CrH₃K in Pm-3m, no. 221 / PBEsol (remark: doubtful) / density of states within about 0.2 eV of the Fermi level: 0.121 states/eV per atom / spin polarisation near the Fermi level: 92.07 %
CoFeGe₂Nd in I-4m2, no. 119 / PBEsol / density of states within about 0.2 eV of the Fermi level: 1.510 states/eV per atom / spin polarisation near the Fermi level: 63.08 % / largest spin moment on one atom: 3.016 μB